Calculated properties

Compound; Space group; System; Theory; Remark; Result
polar orthorhombic (Pca21) Hf0.5Zr0.5O2 with Bi on 18.8% of the cation sites and compensating vacancies on 4.69% of the O sites; -; stress-free, one quasi-random Hf13Zr13Bi6O61 cell; HSE06 on r²SCAN+rVV10 geometries; not checked against measurements; calculated VBM–CBM gap (counting any defect levels) 3.90 eV
Ag(111) with a terrace Cl coverage of 0.9 nm⁻²; -; etch step *AgCl + *Cl → AgCl2(g) (the Ag is an adatom, and takes Cl from the terrace), periodic surface cell, 1.15 nm² in area; r²SCAN+rVV10; not checked against measurements; "reaction energy with the products still adsorbed 0.00 eV; E_rxn to the adsorbed product (lowest-energy configuration found) -0.13 eV"
neutral O atom interacting with a neutral Te atom in vacuum; -; energy: CM frame, scattering: classical, potential: repulsive part, state: lowest found; scalar-relativistic r²SCAN; not checked against measurements; "momentum-transfer cross section at 100 eV 3.15 Å²; momentum-transfer cross section at 300 eV 1.87 Å²; momentum-transfer cross section at 1000 eV 0.912 Å²; momentum-transfer cross section at 3000 eV 0.416 Å²"
intermediate in the aqueous oxidation of the Si-Si bond of SiH2(SiH3)-SiH3 (a cluster model of silicon) by ClO⁻; -; "3 further explicit waters, etchant at 1 mol/L, multistep oxidation; at this point: adduct"; B3LYP-D4/C-PCM; -; "internuclear distance of the scissile Si–Si bond to the leaving group 2.345 Å; silicon–oxygen distance in the new bond 1.993 Å; angle of the new bond relative to the bond to the leaving group 94 deg"
gas-phase reaction Pb(OEt)2 → PbH(OEt) + MeCHO; -; -; ωB97M-V//PBE0-D3(BJ); "not checked against measurements; the saddle lies below the separated products"; "ΔH‡ (298 K), one step 103.6 kJ mol⁻¹; single-step barrier height in Gibbs free energy at 298 K and 1 bar 106 kJ mol⁻¹; single-step barrier height in Gibbs free energy at 500 K and 1 bar 106 kJ mol⁻¹; single-step barrier height in Gibbs free energy at 700 K and 1 bar 106 kJ mol⁻¹"
solid Sn(C8H21N2Si2)2 (C8H21N2Si2 has SMILES CC(=N[Si](C)(C)C)[N-][Si](C)(C)C); -; molecular crystal, space group Pbcn, 4 formula units per primitive cell; rev-vdW-DF2; -; "calculated density 1.326 g/cm3; smallest unit cell dimension 11.007 Å; intermediate lattice parameter 11.901 Å; longest lattice parameter 19.943 Å"
shorted metal-ferroelectric-metal structure of Pca2_1 ZrO2(111) with Ru(0001) as top and bottom electrodes; -; 6 cation planes thick, hcp Ru strained to fit the film, abrupt single-domain model, polarization counted from cubic fluorite, at the interface that the polarization points away from; r²SCAN+rVV10; not checked against measurements; "O(film)–Ru(electrode) contacts per unit interface area 10.9 per nm²; closest O(film)···Ru(electrode) contact 1.98 Å; average O(film)–Ru(electrode) contact distance 2.17 Å; Zr(film)–Ru(electrode) contacts per unit interface area 32.8 per nm²; closest Zr(film)···Ru(electrode) contact 2.96 Å; average Zr(film)–Ru(electrode) contact distance 3.44 Å"
a Si dangling bond (backed by three Si) near the interface of HfO2/SiO2 on Si(001) (model 2); -; 0.8 Å into the Si from interface 1, the upper (001) face of Si against SiO2; HSE; "one site in one model; this method failed its lab check"; "thermodynamic transition level ε(0/-1) relative to the Si valence band maximum 0.81 eV; depth of the (0/-1) transition level below the Si conduction band edge 0.32 eV; trap energy E_T − E_V for the 0/-1 transition, with respect to the a-SiO2 valence band 4.77 eV; (0/-1) charge transition level below the CBM of amorphous SiO2 2.70 eV; trap energy E_T − E_V for the 0/-1 transition, with respect to the a-HfO2 valence band 4.13 eV; (0/-1) charge transition level below the CBM of amorphous HfO2 1.42 eV"
α-cristobalite SiO2(101) with 4.9 single silanols per nm²; -; "band of the bend of OH bonded to Si (the higher in wavenumber of 2 such; one mode per cell) at the reacting site before the step O-SiH2I* + H2O → O-SiH2(OH)* + HI (earlier: SiH2I2 binds at O-H and loses I as HI), 1.6 nm² cell"; rev-vdW-DF2; not checked against measurements; IR intensity per cell from the dynamic dipole normal to the surface 61 km/mol
gaseous RuH2Cl2; -; name: dichlorodihydridoruthenium; ωB97M-V//ωB97X-D3(BJ); the singlet is spin-contaminated, so the true gap is probably about twice this; S–T gap E_singlet − E_triplet (without ZPVE) 0.33 eV
Ir(211) bearing an EtCp adlayer; -; slab area 1.82 × 10⁻¹⁴ cm² per cell; optB88-vdW//rev-vdW-DF2; "not checked against measurements; a forced packing, past saturation"; "average formation energy per adsorbate with respect to CH4 and H2 gases, 3.8 adsorbates/nm² 5.62 eV; average formation energy per adsorbate with respect to CH4 and H2 gases, 4.4 adsorbates/nm² 5.93 eV"
neutral Cl atom interacting with a neutral Sn atom in vacuum; -; energy: CM frame, scattering: classical, potential: repulsive part, state: lowest found; scalar-relativistic r²SCAN; not checked against measurements; "momentum-transfer cross section at 100 eV 4.33 Å²; momentum-transfer cross section at 300 eV 2.57 Å²; momentum-transfer cross section at 1000 eV 1.35 Å²; momentum-transfer cross section at 3000 eV 0.653 Å²"
the reaction SiCl2CH3* → SiClCH3* + Cl* on Ni/Si-terminated NiSi(111); -; -; harmonic transition-state theory on RPBE//rev-vdW-DF2; -; "log₁₀ of the forward rate constant k_f (s⁻¹) at 200 °C 8.7; log₁₀ of the forward rate constant k_f (s⁻¹) at 300 °C 9.4; log₁₀ of the forward rate constant k_f (s⁻¹) at 400 °C 9.9; log10 of the backward rate constant in site⁻¹ s⁻¹ at 300 °C and unit coverages 5.0"
tetragonal AuZr2; I4/mmm, No. 139; r2SCAN-relaxed structure; r²SCAN+SOC; the lattice has imaginary phonons at 295 K in one or more functionals; "(ρ₀λ)_a, constant mean free path 19.8 ×10⁻¹⁶ Ω m²; ρλ along the c axis at constant λ 21.4 ×10⁻¹⁶ Ω m²; ρλ product (constant mean free path, from the direction-averaged conductivity) 20.3 ×10⁻¹⁶ Ω m²"
hydrogenated amorphous silicon carbide (SiC:H) with 42% H (modelled as Si40C44H60); -; reaction Si-C + HF → Si-F + H-C of one molecule with one Si-C bond, at one 1.89 Å bond picked as typical, with the attacked Si bonded to 4 C, and the leaving C to 2 H and 2 Si at angles of 105°, 107° and 115° to the bond; r²SCAN+rVV10; "the glass is a bond-switching model; the highest of 2 saddles; a higher saddle may lie on the way"; ZPE correction to the TS energy (relative to the gas-phase molecule and the empty glass) 0.05 eV
c-Si; -; Cd(Si), charge 0, spin 1, about C3v symmetry, nucleus: Si with 4 Si at 2.35 to 2.36 Å, 3.71 Å from the atom with the most spin, mean of 3 alike; r²SCAN on HSE06 geometries; "the ground state is unsure; the isotropic part lacks core polarization"; "isotropic hyperfine interaction with the ²⁹Si nucleus -6.74 MHz; anisotropic part b of the silicon-29 hyperfine interaction (where A∥ = a + 2b) -1.74 MHz"